Cu2ZnIn2S5(501) surface (#21) by r2SCAN+rVV10 -> specific surface energy 0.77 J/m2
Ti4Mn3Pt(001) surface (#47) by DFT-r2SCAN -> specific surface energy 1.84 J/m2
PtInGe (P4/nmm), (100) surface by DFT-r2SCAN -> specific surface energy 0.94 J/m2
Ce2CoSi2(11-3) surface (#12) by DFT-r2SCAN -> specific surface energy 1.09 J/m2
ordered CuIn0.5Al0.5O2(10-10) surface (#164) by DFT-r2SCAN -> specific surface energy 0.60 J/m2
spinel cadmium thioaluminate(311) surface, alternative termination by DFT-r2SCAN (remark: perhaps lowered by a distortion) -> specific surface energy 0.63 J/m2
ordered TeBr0.5Cl0.5(40-1) surface (#12) by r2SCAN+rVV10 -> specific surface energy 0.17 J/m2
MgNi5B2 (Immm), (110) surface, no spin by DFT-r2SCAN -> specific surface energy 2.23 J/m2
lutetium pyrosilicate (Lu2Si2O7) (#12), (111) surface by DFT-r2SCAN -> specific surface energy 1.39 J/m2
PbZn2SiN4 (Pmn21), (010) surface by DFT-r2SCAN -> specific surface energy 1.14 J/m2
ordered Mg0.5Cd0.5O(100) surface (#33) by DFT-r2SCAN -> specific surface energy 1.16 J/m2
In2SnO5(112) surface (#141) by DFT-r2SCAN -> specific surface energy 1.01 J/m2
Y2Ni(20-1) surface (#12) by DFT-r2SCAN -> specific surface energy 0.78 J/m2
CaMg3O4(010) surface (#44) by DFT-r2SCAN -> specific surface energy 0.80 J/m2
niobium monoxide (NbO) (#221), (310) surface by DFT-r2SCAN -> specific surface energy 2.04 J/m2
tetragonal barium yttrium tantalate(100) surface by DFT-r2SCAN -> specific surface energy 1.24 J/m2
Ag2MgSiTeS3(001) surface (#8) by DFT-r2SCAN -> specific surface energy 0.34 J/m2
Sc2SbS(20-21) surface (#194) by DFT-r2SCAN -> specific surface energy 0.93 J/m2
BiCrTeO6(11-24) surface (#163) by DFT-r2SCAN -> specific surface energy 1.06 J/m2
TlSeS(22-1) surface (#5) by r2SCAN+rVV10 (remark: perhaps lowered by a distortion) -> specific surface energy 0.33 J/m2
Y2Rh3Ga5(130) surface (#72) by DFT-r2SCAN -> specific surface energy 1.56 J/m2
Ta2Ni3Si Laves phase(20-23) surface by DFT-r2SCAN -> specific surface energy 2.82 J/m2
orthorhombic YPdAl(210) surface by DFT-r2SCAN -> specific surface energy 1.31 J/m2
HfZrO (P21/c), (10-2) surface by DFT-r2SCAN -> specific surface energy 1.91 J/m2
SrLaNiRuO6(11-3) surface (#7) by DFT-r2SCAN -> specific surface energy 1.39 J/m2
La3ZnCrS7(21-31) surface (#173) by DFT-r2SCAN -> specific surface energy 0.71 J/m2
Ba4N2Cl5 (Immm), (015) surface by r2SCAN+rVV10 -> specific surface energy 0.43 J/m2
Hf3TaN2(011) surface (#63) by DFT-r2SCAN -> specific surface energy 2.26 J/m2
tricesium monoxide (Cs3O) (#193), (10-11) surface by r2SCAN+rVV10 -> specific surface energy 0.14 J/m2
SrSmCoO4(100) surface (#107), spin polarization neglected by DFT-r2SCAN -> specific surface energy 1.46 J/m2
Ti8ON3(100) surface (#65) by DFT-r2SCAN -> specific surface energy 2.42 J/m2
Ca4Cu3Mn2O4S4 (Ibam), (010) surface by DFT-r2SCAN -> specific surface energy 0.89 J/m2